Computed values

compound & space group & theory & remark & E_mix (ref. SnMoSe4 and SnMoS4, both P21/m) [meV per atom] \\
\hline
Sn2Mo2Se7S & Pm & MACE-MPA-0 (machine-learned potential) & doubtful: it includes the strain energy of another functional's geometry & 18.12 \\